DFT results

We ran r²SCAN on α-SrSiO3 [C2/c] (+3.6% biaxial strain in the (001) plane) and found that its mean in-plane stress, positive in tension is 3.513 GPa. We ran PBEsol+DMFT on Ti2TaIr [P42/mmc] and found that its largest lasting moment of a d shell in the paramagnet is 0.180 μB, its largest instantaneous moment of a d shell is 1.617 μB and its mass enhancement of the quasiparticles is 1.159. We ran BEEF-vdW on MnWO4 [P-1] (remark: not the ground state) and found that its magnetic moment is 0.8 μB/atom. We ran r²SCAN on Ca2 Cd1 Te3 [P-3m1, No. 164] (using the Ca2MgTe3 cell parameters) (remark: without LO-TO splitting) and found that its highest zone-center phonon is 228 cm-1. We ran GGA-PBEsol on Ba3 Fe2 Pb1 Se9 [P-3m1, No. 164] and found that its lowest optical phonon at the zone centre (negative if imaginary) is -37.40 cm⁻¹. When Ge4 Si1 Sn3 [Cm, No. 8] (uniaxially strained by +3% along [001]) is calculated with r²SCAN, the lowest optical phonon at the zone centre (negative if imaginary) is 42.73 cm⁻¹. We ran HSE on B19′ NiTi (shear strain of +2.4% between the [100] and [010] directions) and found that its density of states within about 0.2 eV of the Fermi level is 0.267 states/eV per atom, its mean Fermi velocity is 4.038 10⁵ m/s, its energy relative to the unstrained cell is 2.435 meV/atom and its shear stress is 2.347 GPa. We ran GGA-PBEsol on Au2 Ba4 O8 Sr1 [I4/mmm, No. 139] and found that its elastic constant C33 is 168.5 GPa, its elastic constant C44 is 30.77 GPa and its Poisson's ratio (Hill average) is 0.343. We ran GGA-PBEsol on As1 La1 Ru2 Si1 [I4mm, No. 107] and found that its resistivity times mean free path, ρλ (in the basal plane) is 23.56 10⁻¹⁶ Ω m², its resistivity times mean free path, ρλ (along c) is 9.289 10⁻¹⁶ Ω m², its Poisson's ratio (Hill average) is 0.248, its longitudinal speed of sound in a polycrystal is 5.514 km/s, its transverse speed of sound in a polycrystal is 3.191 km/s and its elastic Debye temperature is 404.7 K. When Ge3 Si1 [C2/m, No. 12] is calculated with HSE (remark: doubtful: it includes the strain energy of another functional's geometry), the formation energy is 0.0 eV/atom. We ran revTPSS on Zr2RuZn [P4/mmm] and found that its density of states within about 0.2 eV of the Fermi level is 0.460 states/eV per atom. We ran r²SCAN-L on Au6 Mo1 Zn1 [P4/mmm, No. 123] (remark: doubtful: a missing or small moment may come from starting with too little spin, or none) and found that its density of states within about 0.2 eV of the Fermi level is 0.942 states/eV per atom and its largest spin moment on one atom is 0.000 μB.